{"compound": "WZr3N6", "space_group": "Ia-3", "method": "r²SCAN", "ΔH_f [eV atom⁻¹]": -1.39}
{"compound": "Nb3C", "space_group": "Pmmn", "method": "r²SCAN", "ΔH_f [eV atom⁻¹]": -0.36}
{"compound": "LiSc15C8", "space_group": "P3m1", "method": "r²SCAN", "ΔH_f [eV atom⁻¹]": -0.49}
{"compound": "TiN", "observed": "formation enthalpy = -336 kJ/mol, or -1.74 eV/atom (NaCl type, 298 K)", "method": "GGA-PBEsol", "ΔH_f [eV atom⁻¹]": -1.92}
{"compound": "CuBaO2", "space_group": "Cmcm", "method": "r²SCAN", "ΔH_f [eV atom⁻¹]": -1.84}
{"compound": "Al2Mn2Ge", "space_group": "C2/m", "method": "r²SCAN", "ΔH_f [eV atom⁻¹]": -0.12}
{"compound": "Sn2O3", "space_group": "R-3", "method": "r²SCAN+rVV10", "ΔH_f [eV atom⁻¹]": -1.67}
{"compound": "IrLi", "space_group": "Pmmn", "method": "r²SCAN", "ΔH_f [eV atom⁻¹]": -0.24}
{"compound": "Ca8Zn7BeO16", "space_group": "Cm", "method": "r²SCANh", "ΔH_f [eV atom⁻¹]": -2.47}
{"compound": "GaCo5Y5", "space_group": "Cmcm", "method": "r²SCAN", "ΔH_f [eV atom⁻¹]": -0.20}
{"compound": "LiAlTe2", "space_group": "I-42d", "method": "HSEsol", "ΔH_f [eV atom⁻¹]": -0.84}
{"compound": "Mo3TlTe3", "space_group": "P63/m", "method": "r²SCAN+rVV10", "ΔH_f [eV atom⁻¹]": -0.34}
{"compound": "SnRhEr", "space_group": "P-62m", "method": "r²SCAN", "ΔH_f [eV atom⁻¹]": -0.97}
{"compound": "Sr15Cu8GaIr8O48", "space_group": "P1", "method": "r²SCAN+U", "ΔH_f [eV atom⁻¹]": -1.85}
{"compound": "NiCoSi", "space_group": "Pnma", "method": "r²SCAN", "ΔH_f [eV atom⁻¹]": -0.41}
{"compound": "WGa11Se30", "space_group": "P1", "method": "r²SCAN+rVV10", "ΔH_f [eV atom⁻¹]": -0.41}
{"compound": "CaLa2Rh4Ge3", "space_group": "P-4m2", "method": "r²SCAN", "ΔH_f [eV atom⁻¹]": -0.87}
{"compound": "Tl2HfSeS2", "space_group": "P21/m", "method": "r²SCAN+rVV10", "ΔH_f [eV atom⁻¹]": -1.13}
{"compound": "Sn4FeLa2", "space_group": "Amm2", "method": "r²SCAN", "ΔH_f [eV atom⁻¹]": -0.57}
{"compound": "NiTi6C4", "space_group": "C2/m", "method": "r²SCAN", "ΔH_f [eV atom⁻¹]": -0.72}
{"compound": "GaCo4Ge3", "space_group": "R3", "method": "OFR2", "ΔH_f [eV atom⁻¹]": -0.19}
{"compound": "Pd7Sr3B2", "space_group": "R-3m", "method": "r²SCAN", "ΔH_f [eV atom⁻¹]": -0.60}
{"compound": "PdSc6Te2", "space_group": "P-62m", "method": "r²SCAN", "ΔH_f [eV atom⁻¹]": -0.83}
{"compound": "ordered Mg0.25Hg0.5Zn0.25Te", "space_group": "I-42m", "method": "r²SCAN+rVV10", "ΔH_f [eV atom⁻¹]": -0.46}
{"compound": "PtIn6Ga2O8", "space_group": "Fm-3m", "method": "r²SCAN", "ΔH_f [eV atom⁻¹]": -1.67}
{"compound": "InRb3O3", "space_group": "P21/c", "method": "r²SCAN", "ΔH_f [eV atom⁻¹]": -1.52}
{"compound": "Ir16Si15As", "space_group": "Cm", "method": "r²SCAN", "ΔH_f [eV atom⁻¹]": -0.70}
{"compound": "LuGa11Si36C36N12", "space_group": "Cm", "method": "r²SCAN", "ΔH_f [eV atom⁻¹]": -0.40}
{"compound": "USbSe4", "space_group": "P21/m", "method": "r²SCAN+rVV10", "ΔH_f [eV atom⁻¹]": -0.80}
{"compound": "La4CoGa", "space_group": "C2/c", "method": "r²SCAN+rVV10", "ΔH_f [eV atom⁻¹]": -0.22}
{"compound": "YTaN3", "space_group": "P21/c", "method": "r²SCAN", "ΔH_f [eV atom⁻¹]": -1.37}
{"compound": "Co6Y12Te", "space_group": "Im-3", "method": "r²SCAN", "ΔH_f [eV atom⁻¹]": -0.21}